Computed values

crystal & space group & system & functional & remark & result \\
\hline
half-Heusler BiMgNi & - & - & RPBE & not checked against measurements & ballistic conductance per area (across the (001) plane) 0.594 ×10¹⁵ S/m²; ballistic conductance per area (across the (110) plane) 0.594 ×10¹⁵ S/m²; ballistic conductance per area (across the (111) plane) 0.616 ×10¹⁵ S/m²; ballistic conductance per area (mean over all planes) 0.602 ×10¹⁵ S/m² \\
model native oxide of W: a-WO3, 4.1 OH nm⁻² & - & reaction O-H* + MoCl5 → O-MoCl4* + HCl at a full inhibitor layer of bis(dimethylamino)dimethylsilane (bound by SiMe2(NMe2)2 + 2 H* → SiC4H13N* + C2H7N; 2.0 per nm²), less one molecule per cell,, 1.46 nm² supercell, gas pressure 10 Pa & transition-state theory on HSE06-D3(BJ)//r2SCAN+rVV10 & not checked against measurements; a structure isn't fully relaxed; from a constrained structure, not a true saddle; one patch of a glass that a learned potential made; with estimated vibrations & Arrhenius activation energy of the reaction from the adsorbed state (400 °C) 0.03 eV; log10 of the rate constant of the reaction from the adsorbed state in s⁻¹ (400 °C) 12.9; log10 of the reaction probability per collision (400 °C) 0.0 \\
amorphous SiO2 with a methylated surface, used as a model of SiOCH, having 2.8 Si-CH3 and 1.4 OH per square nanometer & - & reaction O-H* + SiH3(NiPr2) → O-SiH2(NiPr2)* + H2 (SiH3(NiPr2) = (diisopropylamino)silane), 1.45 nm² supercell, gas pressure 10 Pa & transition-state theory on rev-vdW-DF2//r2SCAN+rVV10 & this method missed its lab check on sticking probabilities; one patch of a glass that a learned potential made; the slab may have a lower form; with estimated vibrations & log10 of the net rate per site in s⁻¹, ignoring competing reactions (150 °C) -13.5; log10 of the net rate per site in s⁻¹, ignoring competing reactions (250 °C) -11.5; log10 of the net rate per site in s⁻¹, ignoring competing reactions (350 °C) -10.1; log10 of the net rate per site in s⁻¹, ignoring competing reactions (450 °C) -9.1 \\
CdSe & F-43m & slip by 1/2[1-10] on (110) & PBEsol on r2SCAN geometries & not checked against measurements & unstable stacking fault energy (also relaxed sideways) 573 mJ/m² \\
the gas-phase dissociation nPrCHO → CH2CHO + C2H5 & - & parent molecule: butanal & PBE0-D3(BJ)//ωB97X-D3(BJ) & not checked against measurements & bond dissociation energy at 0 K 3.32 eV \\
a free-standing (101) film of 12 cation layers cut from polar orthorhombic (Pca21) HfO2 & - & polar axis c, 1×2 cell, with 1 × (O²⁻ added on the positive face and O²⁻ taken off on the negative face) per 73 Å² cell & r2SCAN+rVV10 & not checked against measurements & polar displacement in the film's middle as a share of the bulk's (along the bulk's direction) 105 %; polar displacement of the cations relative to the anions in the film's middle (in-plane magnitude) 0.204 Å; polar displacement of the cations relative to the anions in the film's middle (toward the positive face) 0.222 Å \\
3C-silicon carbide & #216 & Au interstitial defect (Au_i), net charge +1 per defect, number density 1 x 10^20/cm^3, scattering by free charge carriers excluded & HSE06 (partly with r2SCAN force constants) + T-matrix and Boltzmann transport & the same calculation in r2SCAN missed its lab check on dopants that give free carriers; the defect's scattering is probably a little low; from a small supercell, whose images affect the defect strongly & mean phonon-defect scattering rate from the force-constant change alone (2 THz) 0.11 ns⁻¹; mean phonon-defect scattering rate from the force-constant change alone (3 THz) 0.73 ns⁻¹; mean phonon-defect scattering rate from the force-constant change alone (4 THz) 3.2 ns⁻¹; mean phonon-defect scattering rate from the force-constant change alone (6 THz) 39 ns⁻¹; mean phonon-defect scattering rate from the force-constant change alone (8 THz) 170 ns⁻¹; mean phonon-defect scattering rate from the force-constant change alone (12 THz) 210 ns⁻¹ \\
amorphous InGaZnO4 quenched at 270 K/ps & - & O atom (of a hydroxyl; neighbours Ga at 2.05 Å (which has 5 O), Ga at 2.10 Å (5 O), Zn at 2.18 Å (4 O); H at 0.966 Å; 0.97 Å from the defect) at interstitial H (charge -1; as a hydroxyl; nearest metals Ga at 2.5 Å, Ga at 2.6 Å, Zn at 2.6 Å, Ga at 2.8 Å and Zn at 2.9 Å) & HSE06 ΔSCF on r2SCAN geometries & a learned potential made the glass; it may ionize in a larger cell; metals trap two of the electrons, and in HSE06 such forms are almost never as stable as charge +1; without the cell's charged background, about 0.2 eV higher per unit of positive charge & core-level O 1s binding-energy shift (relative to its element's mean in the defect-free film) 1.86 eV \\